DFT results

With r2SCAN+D4, we obtain for Fr4Na4TeSe3 [I4mm] a mean electronic relative permittivity of 4.048, a long-wavelength refractive index (mean over directions) of 2.012 and a birefringence (extraordinary less ordinary index) of -0.010.
With GGA-PBEsol, we obtain for Zr₂Ta₂Pt [I4/mmm] a formation energy of -0.4 eV/atom.
With LAK, we obtain for MoRu₃Cu₂ [P4/mmm] (remark: doubtful: it includes the strain energy of another functional's geometry) a formation energy of 0.3 eV/atom.
With GGA-PBEsol, we obtain for In₃Ga₃Sb₂P₄ [Cm] (-1.6% biaxial strain parallel to (001)) a lowest optical phonon at the zone centre (negative if imaginary) of 24.93 cm⁻¹.
With HSE06+D3(BJ), we obtain for NSe₂O [P1̄] (under 0.5 GPa pressure) a lowest optical phonon at the zone centre (negative if imaginary) of 39.86 cm⁻¹.
Calculations on Li2InGaSe4 [I-4] (+3% uniaxial strain along [001], other dimensions held) with GGA-PBEsol yield a static dielectric constant of 9.
With GGA-PBEsol, we obtain for ScHf₃Ti₂ [P6̄2m] a resistivity times mean free path, ρλ (in the basal plane) of 17.18 10⁻¹⁶ Ω m², a resistivity times mean free path, ρλ (along c) of 27.81 10⁻¹⁶ Ω m², a Poisson's ratio (Hill average) of 0.275, a longitudinal speed of sound in a polycrystal of 4.345 km/s, a transverse speed of sound in a polycrystal of 2.421 km/s and an elastic Debye temperature of 294.8 K.
Calculations on cubic Hf3N4 [I-43d] with LC-ωPBE yield a computed smallest direct gap of 6.771 eV. When Hf3N4 (I-43d) is measured, the band gap is 1.8 eV (cubic Th3P4 type, nearly direct; spectroscopy combined with theory, soft X-ray spectroscopy).
With r²SCAN, we obtain for Ge₃Se₄O₂ [P1] (+2.4% biaxial strain parallel to (010)) a static dielectric constant of 10.
Calculations on Rb₃TaO₈ [I4̄2m] with GGA-PBEsol yield an elastic constant C33 of 42.65 GPa, an elastic constant C44 of 10.31 GPa, a Poisson's ratio (Hill average) of 0.302, a longitudinal speed of sound in a polycrystal of 3.309 km/s, a transverse speed of sound in a polycrystal of 1.761 km/s and an elastic Debye temperature of 229.8 K.
Calculations on YSbO₃ [R3m] (under 1.5 GPa pressure) with HSE yield a computed band gap of 4.7 eV.
Calculations on Ta₂MoN₃ [R32] (+2% uniaxial strain parallel to [0001]) with PET-MAD-S 1.6 (machine-learned potential) yield an energy relative to the unstrained cell of 6.065 meV/atom and a uniaxial stress, positive in tension of 9.063 GPa.
Calculations on MgY₂S₃ [P3̄m1] with GGA-PBEsol yield a formation energy of -1.9 eV/atom.
Calculations on Ta4Pt [C2/m] with HSE yield a density of states within about 0.4 eV of the Fermi level of 0.629 states/eV per atom, a shear modulus (Hill average) of 81.18 GPa, a Young's modulus (Hill average) of 217.2 GPa, a highest zone-centre vibration of the computed cell of 197.6 cm⁻¹, a Poisson's ratio (Hill average) of 0.338 and a longitudinal speed of sound in a polycrystal of 4.331 km/s.
Calculations on SnPbSi₂CGe₃ [Cm] with r²SCAN yield a formation energy of 0.3 eV/atom.
Calculations on Sn₂SSe [I4₁/amd] with BEEF-vdW yield a volume of 27 Å³/atom.
With r2SCAN+SOC, we obtain for Sr₂BiSbO₆ [R3̄] a computed band gap of 2.5 eV.
Calculations on La₂Ni₂GeP [P6̄m2] with r²SCAN yield a volume of 20 Å³/atom.
With MACE-MPA-0 (machine-learned potential), we obtain for RbCd₂BO₃BrCl [R3] a volume of 27 Å³/atom.
Calculations on Co₇Cu [Fm3̄m] with LDA (VWN) yield a density of states within about 0.2 eV of the Fermi level of 1.229 states/eV per atom, a spin polarisation near the Fermi level of -72.87 % and a largest spin moment on one atom of 1.640 μB.
With HSE, we obtain for sodium nitrate [R3̄c] (at the lattice parameters of AgNO₃) a computed smallest direct gap of 5.405 eV.
Calculations on Tl₂SBr₆ [Fm3̄m] with optPBE-vdW yield a volume of 31 Å³/atom.
Calculations on CdZnPb₂Sb₄ [I4̄] with HSE yield a formation energy of 0.0 eV/atom.
With GGA-PBEsol, we obtain for CsRbLi₂Mg₂O₄ [Cm] a highest zone-centre vibration of the computed cell of 589.7 cm⁻¹ and an energy of mixing from CsLiMgO2 and RbLiMgO2 in the C2/m structure of 3.529 meV/atom.